First-principles data

When hexagonal TaNi5 (space group #189) (-3% axial strain in the [0001] direction) is calculated with MACE-MPA-0 (machine-learned potential) (remark: without LO-TO splitting), the ω_max(Γ) is 288 cm⁻¹.
When monoclinic Al2S2ClBr (space group #8) is calculated with HSE06+BSE, the Eb (lowest direct exciton) is 0.838 eV and the refractive index n at 589 nm with electron-hole interaction is 2.041.
We ran PBEsol on hexagonal WMo2AlC2 (space group #194) and found that its formation energy from the elements is -0.07 eV per atom.
When orthorhombic TiTa2C3 (space group #71) is calculated with MS2 (remark: doubtful: it includes the strain energy of another functional's geometry), the formation energy from the elements is -0.75 eV per atom.
When rhombohedral NaScS2 (space group #160) is calculated with PET-MAD-S 1.6 (machine-learned potential), the volume per atom is 20.5 Å³/atom.
When trigonal HfZr2S3Se3 (space group #156) is calculated with vdW-DF3-opt2, the directionally averaged hole effective mass (harmonic mean) is 0.292 m₀.
When orthorhombic VSi2 (space group #70) is calculated with PBEsol, the electron-phonon coupling strength λ is 0.248 and the 300 K electron mean free path is 7.357 nm.
When MgSe (space group R3m) is calculated with PBEsol (remark: without LO-TO splitting), the ω_max(Γ) is 308 cm⁻¹.